Calculations on HfTiVTa2C5 (space group Pm) with GGA-PBEsol yield a DOS near E_F (about ±0.4 eV) of 0.326 states/eV per atom.

With HSE06, we obtain for C14 TiCr₂ (biaxially strained by -2.25% in the (10-10) plane, cell otherwise fixed) a DOS near E_F (about ±0.4 eV) of 0.421 states/eV per atom, a ΔE vs. the undeformed cell of 22.42 meV atom⁻¹ and an avg. in-plane stress (+ = tension) of -12.92 GPa.

With rev-vdW-DF2, we obtain for Fe₇Pt₃PdNi₃ (space group P4mm) a DOS near E_F (about ±0.4 eV) of 0.863 states/eV per atom, a spin polarization near the Fermi level of -44.16 % and a largest atomic spin magnetic moment of 2.767 Bohr magnetons.

Calculations on NiGe₄ (space group P3₁21) (biaxially strained by +1% in the (0001) plane) with r²SCAN yield a DOS near E_F (about ±0.4 eV) of 0.362 states/eV per atom, a ΔE vs. the undeformed cell of 1.676 meV atom⁻¹ and an avg. in-plane stress (+ = tension) of 1.813 GPa.

With HSE12, we obtain for Mo₂FePt₉ (space group P4/mmm) (in the unit cell of Cr₂FePt₉) a DOS near E_F (about ±0.4 eV) of 0.386 states/eV per atom, a spin polarization near the Fermi level of 17.30 % and a largest atomic spin magnetic moment of 3.972 Bohr magnetons.

Calculations on CoPt4Fe3 (space group I4/mmm) with GGA-PBEsol (remark: not the ground state; doubtful) yield a DOS near E_F (about ±0.4 eV) of 0.809 states/eV per atom, a spin polarization near the Fermi level of -36.31 % and a largest atomic spin magnetic moment of 3.002 Bohr magnetons.

Calculations on In2Se (space group Pnnm) (at 2 GPa) with HLE17 yield a DOS near E_F (about ±0.4 eV) of 0.276 states/eV per atom.

Calculations on ordered Sr₀.₅Ca₀.₅Bi₃ (space group Amm2) with rMS-RPBEl yield a DOS near E_F (about ±0.4 eV) of 0.484 states/eV per atom.

Calculations on SnIn₆Te₁₀ (space group R-3m) with SG4 yield a DOS near E_F (about ±0.4 eV) of 0.385 states/eV per atom.

Calculations on Hf₆SnBi₂ (space group P-6) with r²SCAN yield a DOS near E_F (about ±0.4 eV) of 0.584 states/eV per atom and a relative energy taking the P-62m atomic ordering with 50% unlike-species pairs as zero of 33.20 meV atom⁻¹.

With HSE06, we obtain for ordered NbS₀.₅Se₀.₅Te (space group P3m1) (biaxially strained by +1% in the (0001) plane, cell otherwise fixed) a DOS near E_F (about ±0.4 eV) of 0.653 states/eV per atom.

With HSE06, we obtain for Y₆AsS₄ (space group Cmcm) (in the unit cell of Sc₆AsS₄) a DOS near E_F (about ±0.4 eV) of 0.393 states/eV per atom.